Simulation summary

At the r2SCAN level, Co4Fe3Ir (Im-3m) shows a density of 10.35 g/cm³, an energy above competing phases of 31 meV/atom, a cohesive energy of 5.14 eV/atom and a states at Fermi level of 0.72 per eV per atom.